First-principles data

We ran DFT-PBE on trigonal Hf<sub>3</sub>WAl<sub>2</sub>C<sub>2</sub> (hafnium tungsten aluminum carbide) (P3m1, No. 156) and found that its electronic density of states near the Fermi level (within about 0.2 eV) is 0.305 states/eV per atom.